DFT results

## the gas-phase reaction HfCp2Cl2 + HF → HfCp2FCl + HCl
ωB97M-V//PBE0-D3(BJ) results
ΔrH(298 K): -12.4 kJ mol⁻¹
Gibbs energy change on reaction at 298 K and 1 bar: -16 kJ mol⁻¹
Gibbs energy change on reaction at 500 K and 1 bar: -18 kJ mol⁻¹
Gibbs energy change on reaction at 700 K and 1 bar: -21 kJ mol⁻¹

## substitutional Al_Hf defect at the (100) 180° domain wall of Pca2_1 Hf₀.₅Zr₀.₅O₂, no reversal of the tetragonal pattern, no shift between polar layers, [001]-ordered alternating cation planes, defect charge -1 e, site (0, 0, 0) in the nonpolar parent cell, areal defect density on the wall 1/(51 Å²)
PBEsol on r²SCAN+rVV10 geometries results
remark: not checked against measurements; the two domains differ here, though by symmetry they shouldn't; the fixed cell favours places midway through a step; uncorrected for its images' field, which can attract the wall
defect–domain-wall binding energy (positive = attractive): -0.032 eV

## alpha-Ga₂O₃, Ni-on-Ga substitution
HSE06 results
remark: this method missed its lab check on levels
E_ZPL (electron capture, initial charge 0): 2.87 eV
E_rel (e⁻ capture at q = 0): 1.21 eV
mean energy of the phonons coupled to electron capture by a center of charge 0: 74 meV
lower limit on the Huang–Rhys factor for electron capture by a center of charge 0: 16.3
classical electron capture barrier for charge state 0: 0.57 eV
free-to-bound emission peak (radiative electron capture, initial q = 0): 1.66 eV

## Au(OH)(H₂O)₃²⁺ (aq), square-planar configuration, multiplicity 1
B3LYP-D4/C-PCM with no outer waters results
highest normal-mode frequency (harmonic): 3731 1/cm

## silicon replacing molybdenum at a (112)[11̄0] symmetrical tilt boundary in C11b MoSi₂, with 4.89 solute atoms per square nanometre
LAK + Landauer transport results
remark: the same calculation in r2SCAN missed its lab check on pure metals' clean boundaries; may not be converged; sensitive to the cell, as the crystal has few channels
RA_doped − RA_clean: -7.9 fΩ m²
area-normalized resistance: 8.43 fΩ m²
mean electron reflection probability: 49.5 %
area-normalised Landauer conductance, G/A: 0.05873 ×10¹⁵ S/m²

## wurtzite polymorph of GaN with P substituting for 4.17 of every 100 anions, relaxed lattice, Ga₄₈P₂N₄₆ simulation cell
r²SCAN results
remark: not checked against measurements
unit-cell dimension a: 3.211 Å
c-axis lattice parameter: 5.231 Å

## the 180° domain wall on (010) in polar orthorhombic (Pca21) ZrO2, with the tetragonal pattern reversed and the polar layers shifted by half a cell, strained across the polar axis by +1.5% along a and 0% along b
HSE06 on r²SCAN+rVV10 geometries results
remark: not checked against measurements
γDW: 261.5 mJ/m²
barrier to translate the whole wall by one step with each O remaining in its original cation tetrahedron: 493.7 mJ/m²

## third transition state in the aqueous cleavage of the Si-H bond of Si(OH)F2-H by HF2⁻, 3 further explicit waters, etchant at 1 mol/L, associative path; at this point: Si-H breaks and H transfer
B3LYP-D4/C-PCM results
Si–H(leaving group) distance: 1.669 Å
imaginary frequency magnitude: 740 1/cm

## a-InGaZnO₄ (low density, 5.24 g/cc), In atom (bonded to 5 O at 2.09 to 2.31 Å), quenched, defect-free, sample ID 5
r²SCAN with semicore states results
remark: such values missed their lab check, which had only other elements; a learned potential made the glass
¹¹⁵In quadrupolar coupling constant C_Q: -202 MHz

## the reaction Ru(OH)* → RuO* + H* on Al-terminated RuAl(100)
rev-vdW-DF2 results
remark: this method puts whole depositions too far uphill
surface reaction energy ΔE, each adsorbate in its own cell: 0.04 eV

## wurtzite GaN (P6₃mc), H in an interstitial position neighboring a Ga vacancy, charge +1, spin 3/2, about Cs symmetry, nucleus: H with 1 N at 1.02 Å, part of the defect, 2.7 Å from the atom with the most spin
HSE06 results
remark: a state with opposed spins is lower; the ground state is unsure
smallest-magnitude principal value of the ¹H hyperfine tensor: -1.55 MHz
middle principal ¹H HFC value by magnitude: -1.59 MHz
¹H HFC Azz (principal value of largest magnitude): 3.36 MHz

## Ni₅Al₃ (Cmmm), native Al interstitial, a < b setting, defect forces one Ni out of its lattice position
RPBE + dilute-defect thermodynamics results
remark: not checked against measurements; may not be converged with the cell's size; may depend on the cell's size
effective defect formation energy in the stoichiometric compound at low temperature: 3.70 eV

## Gd,F-codoped polar orthorhombic ZrO₂ (Pca2₁) with Gd on 3.12% of cation sites and F on 1.56% of anion sites, zero external stress, one Zr₃₁GdO₆₃F SQS supercell, one domain, index 1 for the long axis and 3 for the polar axis, pointing along P relative to fluorite
PBEsol results
remark: not checked against measurements
C44: 80 GPa
C55: 82 GPa
C66: 117 GPa

## gas-phase reaction Al(CH3)Br2 → AlBr + CH3Br
PBE0-D3(BJ) results
remark: not checked against measurements
heat of reaction, ΔH, at 298 K: 282.9 kJ mol⁻¹
entropy change of the reaction at 298 K and 1 bar: 134 J/(mol K)

## SiIOC(CH₃)(CHC(CH₃)(O))* → SiOC(CH₃)(CHC(CH₃)(O))* + I* on Co/Si-terminated CoSi(100)
harmonic transition-state theory on rev-vdW-DF2 results
remark: this method missed its lab check on barriers; close to its periodic image, so may depend on the cell's size
log10 of the forward rate coefficient in s⁻¹ at 200 °C: 5.1
log10 of the forward rate coefficient in s⁻¹ at 300 °C: 6.5
log10 of the forward rate coefficient in s⁻¹ at 400 °C: 7.4

## amorphous HfO₂ surface bearing 6.7 OH groups per nm², reaction O-H* + Ru(tmm)(CO)3 → O-Ru(CO)3(tmm·H)* (Ru(tmm)(CO)3 = tricarbonyl(trimethylenemethane)ruthenium) at a full inhibitor layer of butylphosphonic acid (bound by BuPO3H2 + OH* → PC4H10O3* + H2O; 3.3 per nm²), A = 1.19 nm² per cell
rev-vdW-DF2//r²SCAN+rVV10 results
remark: not checked against measurements; one patch of a glass that a learned potential made
E(adsorbed products) − E(separated reactants): 0.85 eV

## NH₂/NH-terminated amorphous Si₃N₄ (4.3 NH₂/nm², 4.3 NH/nm²), (2,4-dimethylpentadienyl)(ethylcyclopentadienyl)ruthenium adsorbed on a full inhibitor layer of acetic acid (bound by AcOH + NH2* → C2H3O2* + NH3; 4.3 per nm²), 1.16 nm² surface unit cell, gas-phase pressure of 10 Pa
transition-state theory on ωB97M-V//r²SCAN+rVV10 results
remark: not checked against measurements; one patch of a glass that a learned potential made; the slab has a lower form; with estimated vibrations
base-10 logarithm of the equilibrium fractional coverage of the intact adsorbate at 250 °C, without reactions: -5.2

## single gas-phase pair of neutral Rb and Rh atoms, lowest electronic state found, interaction energy divided by the bare nuclear Coulomb repulsion
scalar-relativistic r²SCAN results
remark: not checked against measurements
screening function of the repulsive pair potential at 1.3 Å: 0.00243
screening function of the repulsive pair potential at 1.4 Å: 0.00162
screening function of the repulsive pair potential at 1.5 Å: 0.00104
screening function of the repulsive pair potential at 1.6 Å: 0.000643
screening function of the repulsive pair potential at 1.8 Å: 0.000186
screening function of the repulsive pair potential at 2 Å: 1.28e-06

## Rh(CF₃C(O)CC(CF₃)O) on the Rh(111) surface
RPBE//rev-vdW-DF2 results
remark: the same calculation in rev-vdW-DF2 missed its lab check
formation energy (reference states: Rh(s), H₂O(g), CH₄(g), HF(g), H₂(g)): 13.45 eV

## the gas-phase reaction GeF4(OH2) → GeF4 + H2O
PBE0-D3(BJ) results
remark: not checked against measurements
bond dissociation enthalpy, ΔH_298: 27.3 kJ mol⁻¹
ΔrS(298 K, 1 bar): 117 J/(mol K)

## α-Al₂O₃ (surface orientation (0001), no adsorbates), ordered monolayer of the thiol C11H22S (R-SH → RS* + H*, R = undec-10-enyl, H* on a surface anion), 5.11 molecules/nm², 1 per cell
rev-vdW-DF2 results
remark: not checked against measurements
ΔE_rxn per molecule (vs uncoated surface + gas, negative if favourable): -2.22 eV
ΔE_rxn per unit area (vs uncoated surface + gas, negative if exothermic): -11.3 eV/nm²

## Ti(OH)₃-OTi(OH)₃ cluster model of TiO₂ at the third transition state of titanium–oxygen bond scission by H₂PO₄⁻ in water, 3 further explicit waters, etchant at 1 mol/L, a path on which the metal first binds the new group; at this point: 2 H transfers
ωB97M-V/SMD//B3LYP-D4 results
Ti-O Wiberg bond order (bond to the leaving group): 0.53
IAO partial charge of the central Ti: 1.48 e
intrinsic atomic orbital (IAO) charge of the departing oxygen: -0.77 e

## 2H-MoS2 (P63/mmc), As on Mo's site
HSE06 results
remark: a charge may not be stable; this method missed its lab check
lowest thermodynamically stable charge state: -2 e

## NaNbO₃ in the ilmenite (FeTiO3-type) structure, cell relaxed at zero pressure
r²SCAN+rVV10 results
remark: not checked against measurements; the ilmenite-type cell's phonons weren't tested
relative energy (perovskite = 0): 44.8 meV per formula unit

## S in place of one Si atom in the top plane of the Si-terminated MnP-type RhSi(011) surface, b < a < c setting
r²SCAN+rVV10 on rescaled rev-vdW-DF2 geometries results
remark: the same calculation in rev-vdW-DF2 missed its lab check on pure metals
S-for-Si substitutional energy with μ(S) = E(H₂S, gas) − E(H₂, gas) and μ(Si) = E(solid Si) per atom: -0.19 eV

## α-cristobalite SiO2(101) with 4.9 single silanols per nm², O atom (in C4H11HfO3; bonded to C and Hf; one of 2 alike) of the adsorbed product of the step O-Hf(OEt)3* + H2O → O-Hf(OH)(OEt)2* + EtOH (earlier: Hf(OEt)4 monomer binds at O-H and loses OEt as EtOH), coverage 0.61 per nm²
HSE06 ΔSCF on r²SCAN+rVV10 geometries results
remark: its lab check passed, but had no case like this; the product may have lower forms
O 1s core-electron binding energy (CEBE) from the adsorbate-free substrate's vacuum level on a scale anchored to one measured line: 536.99 eV
O 1s binding energy shift relative to the substrate peak: -0.96 eV

## tetragonal (P4mm) BaTiO₃(001) sandwiched between short-circuited Au(001) electrodes, 16 cation planes thick, ending in TiO2 below and BaO above, fcc Au strained to fit the film, abrupt single-domain model, polarized toward the top interface, reached by spontaneous reversal from the opposite polarity, planes counted from the interface that the polarization points away from
r²SCAN+rVV10 results
remark: not checked against measurements
out-of-plane polar offset Δz(cation–anion) at cation plane 13: 0.14 Å
out-of-plane polar offset Δz(cation–anion) at cation plane 14: 0.14 Å
out-of-plane polar offset Δz(cation–anion) at cation plane 15: 0.13 Å
out-of-plane polar offset Δz(cation–anion) at cation plane 16: 0.17 Å

## SiH₃⁺ + Ir(CO)₄ + 2e⁻ fragmentation channel of gas-phase Ir(SiH₃)(CO)₄ under electron impact
r²SCAN-D4//ωB97X-D3(BJ) results
remark: not checked against measurements
reaction threshold energy from thermochemistry at 0 K: 11.06 eV

## PH3 adsorbed on amorphous Si2N2O with 1.7 NH2, 3.4 OH and 3.4 NH per nm², coverage 0.85 per nm², intact
HSE06-D3//r²SCAN+rVV10 results
remark: not checked against measurements; one small patch, and a learned potential made the glass; the surface is metastable, as it has a lower form
Ead (negative values indicate attraction to the surface): -0.38 eV

## interstitial H in amorphous In-Ga-Zn oxide (In:Ga:Zn = 2:1:1), mean over samples
r²SCAN results
remark: a learned potential made the glass; the activation energy is too high, to judge by measurements
long-range Em from the lowest-energy site in the +1 charge state: 1.32 eV

## wurtzite GaN with 18.8% Zn on the cation sublattice compensated by V_N on 6.25% of N sites, cell relaxed to zero stress, single Ga₃₉Zn₉N₄₅ SQS, all units switched together via the layered hexagonal phase
r²SCAN+rVV10 results
remark: this method missed its lab check; real films switch at far lower fields
intrinsic coercive field from the maximum slope of the switching path, forward: 39.8 MV/cm
intrinsic coercive field from the maximum slope of the switching path, backward: 38.6 MV/cm

## amorphous In-Ga-Zn-O (In:Ga:Zn = 1:1:2), Ga atom (bonded to 4 O; 2.89 Å from the defect) at interstitial H (charge -1; as a hydroxyl; nearest metals Zn at 2.5 Å, Zn at 2.6 Å, Ga at 2.9 Å, In at 3.4 Å and Ga at 3.5 Å)
r²SCAN results
remark: not checked against measurements; a learned potential made the glass; metals trap two of the electrons, and in HSE06 such forms are almost never as stable as charge +1; without the cell's charged background, about 0.2 eV higher per unit of positive charge; with the core hole its sign may differ
initial-state chemical shift of the Ga 1s binding energy from its mean in the defect-free film: -0.19 eV
ΔEB(Ga 1s, initial state) with respect to the same site in the defect-free cell: 0.09 eV